DFT results

When LiNpF4 [C2/c] is calculated with r²SCAN, the E_f is -3.81 eV/atom. We ran r²SCAN on CaAg2Au4Ge [R-3m] and found that its DOS(EF) is 0.24 per eV per atom. When Cd3Mn2Te5 [I-4m2] is calculated with r2SCAN+rVV10, the E_f is -0.53 eV/atom. We ran r²SCAN on Hf5NiSn3 [P6_3/mcm] and found that its nearest-neighbour bond length d(Hf–Ni) is 2.59 Å, its shortest Hf–Hf bond length is 2.89 Å and its nearest-neighbour bond length d(Hf–Sn) is 2.95 Å. We ran r2SCAN+rVV10 on SrZn2Bi2 [P-3m1] (remark: elastically unstable) and found that its stiffness coefficient c11 is 78.4 GPa, its stiffness coefficient c12 is 28.2 GPa, its stiffness coefficient c13 is 26.2 GPa, its stiffness coefficient c33 is 68.6 GPa, its stiffness coefficient c44 is -0.6 GPa and its stiffness coefficient c14 is 0.2 GPa. When Cr3PdN [P-4m2] is calculated with r²SCAN, the net magnetic moment μ is 0.00 Bohr magnetons per atom. We ran r2SCAN+rVV10 on Ba5AuBi2O [P4/mmm] and found that its abs. cross section per particle volume (small sphere in water, 400–700 nm) is 14 μm²/μm³ and its abs. cross section per particle volume (small sphere in water, 700–1350 nm) is 3.8 μm²/μm³. We ran r2SCAN+rVV10 on SrHgGa2Cl8 [R-3] and found that its Vzz(Sr) is 0.00 ×10²¹ V/m², its Vzz(Ga) is -6.21 ×10²¹ V/m², its EFG asymmetry parameter η at the Ga site is 0.00, its abs(CQ) for Ga is 25.7 MHz and its highest pure quadrupole resonance frequency of gallium is 12.8 MHz. When Sc2S3 [C2/c] is calculated with r²SCAN, the bulk modulus B0 is 65 GPa. When ScHf2Zn2 [Cmcm] is calculated with r²SCAN, the V/N is 18.9 Å³/atom. When CsMnZr6I14 [Cmce] is calculated with r2SCAN+rVV10, the Vzz(Cs) is -1.85 ×10²¹ V/m², the EFG asymmetry parameter η at the Cs site is 0.04, the abs(CQ) for Cs is 0.153 MHz, the highest pure quadrupole resonance frequency of cesium is 0.033 MHz, the Vzz(Mn) is 1.06 ×10²¹ V/m² and the EFG asymmetry parameter η at the Mn site is 0.09. When MgAu5Ge [P4/mmm] is calculated with r²SCAN, the V/N is 18.2 Å³/atom. When TiFe2Pt3 [Pmmm] is calculated with r²SCAN, the CIE 1976 lightness is 82, the CIE a* is -1, the CIELAB b* (+ yellow, − blue) is 2 and the chroma (C*ab) is 2. When Cs5TlPb8 [R-3m] is calculated with r²SCAN, the Pb 6s electron count per atom (filled states) is 1.7, the mean energy of the filled lead 6s states measured from the valence band edge is -7.95 eV, the Pb 6p electron count per atom (filled states) is 2.6 and the mean energy of the filled lead 6p states measured from the valence band edge is -1.57 eV. We ran r2SCAN+rVV10 on O2F [Cm] and found that its splitting between the top valence band and the next same-spin band is 1.16 eV. We ran r2SCAN+rVV10 on KAgPS3 [C2/m] and found that its E_f is -0.69 eV/atom.